Calculated properties

[DFT (LDA)] ZrIrNiSn [R3m, No. 160]: density of states N(E) averaged over approximately EF ± 0.2 eV = 0.760 states/eV per atom, average band velocity magnitude at EF = 3.110 10⁵ m/s
[r2SCAN+D3(BJ)] ZrSeTe [C2/m, No. 12], +0.8% axial strain in the [010] direction: density of states N(E) averaged over approximately EF ± 0.2 eV = 0.064 states/eV per atom, strain energy = 0.437 meV per atom, stress along the uniaxial loading direction (positive for tension) = 0.680 GPa
[WC] CaCuTe2 [P4/mmm, No. 123]: density of states N(E) averaged over approximately EF ± 0.2 eV = 0.568 states/eV per atom, average band velocity magnitude at EF = 4.696 10⁵ m/s
[DFT-HSE06] La2Ni3MnPb4 [P-4m2] (remark: not the ground state): density of states N(E) averaged over approximately EF ± 0.2 eV = 0.419 states/eV per atom, largest single-site spin moment (m_max) = 4.452 μ_B
[DFT-PBEsol] In3BN2P2 [P3m1, No. 156], (0001) biaxial strain, ε = -3.6%: density of states N(E) averaged over approximately EF ± 0.2 eV = 0.182 states/eV per atom, strain energy = 25.97 meV per atom, ⟨σ∥⟩ (tension positive) = -6.697 GPa
[OFR2] delta-Sb2Te, +3% axial strain in the [11-20] direction: density of states N(E) averaged over approximately EF ± 0.2 eV = 0.075 states/eV per atom
[HSEsol] Ca2CoPtN [P4/mmm, No. 123]: density of states N(E) averaged over approximately EF ± 0.2 eV = 0.190 states/eV per atom, Voigt–Reuss–Hill shear modulus = 50.93 GPa, polycrystalline Young's modulus (Hill) = 130.8 GPa, C11 = 157.4 GPa, C12 = 37.34 GPa, C13 = 54.00 GPa
[DFT-r2SCAN] TcF6 [R-3, No. 148] (remark: doubtful: a missing or small moment may come from starting with too little spin, or none): density of states N(E) averaged over approximately EF ± 0.2 eV = 1.774 states/eV per atom
[r2SCAN+SOC] Pt7Al [Fm-3m, No. 225], +2% axial strain in the [111] direction (remark: doubtful: the average over energy may be far from the value at the Fermi level itself, and can even change the other way): density of states N(E) averaged over approximately EF ± 0.2 eV = 0.945 states/eV per atom
[DFT (LDA)] MoCo4Pt [F-43m, No. 216], (001) biaxial strain, ε = +2%: density of states N(E) averaged over approximately EF ± 0.2 eV = 1.527 states/eV per atom, spin polarisation in the vicinity of the Fermi level = -55.16 %, largest single-site spin moment (m_max) = 0.650 μ_B
[DFT-PBEsol] TiTa7 [P4/mmm, No. 123], +2% strain along [001], no Poisson relaxation: density of states N(E) averaged over approximately EF ± 0.2 eV = 1.569 states/eV per atom, strain energy = 5.408 meV per atom, stress along the uniaxial loading direction (positive for tension) = 4.808 GPa
[DFT-r2SCAN] ScRh4In3 [R-3m, No. 166] (remark: doubtful: the average over energy may be far from the value at the Fermi level itself, and can even change the other way): density of states N(E) averaged over approximately EF ± 0.2 eV = 0.485 states/eV per atom
[AM05] ZrTi2PdSi4 [Pm, No. 6], (010) biaxial strain, ε = +1.6%: density of states N(E) averaged over approximately EF ± 0.2 eV = 0.471 states/eV per atom
[DFT (LDA)] SnTe2 [P63mc, No. 186] (remark: doubtful): density of states N(E) averaged over approximately EF ± 0.2 eV = 0.536 states/eV per atom
[DFT-PBEsol] TiRhCo2 [P4/mmm, No. 123]: density of states N(E) averaged over approximately EF ± 0.2 eV = 1.267 states/eV per atom, average band velocity magnitude at EF = 2.720 10⁵ m/s, Voigt–Reuss–Hill shear modulus = 123.7 GPa, polycrystalline Young's modulus (Hill) = 317.7 GPa, C11 = 347.3 GPa, C12 = 201.8 GPa
[MS2] RbMgInTe2 [Cmme], on the lattice of RbMgAuTe2: density of states N(E) averaged over approximately EF ± 0.2 eV = 0.395 states/eV per atom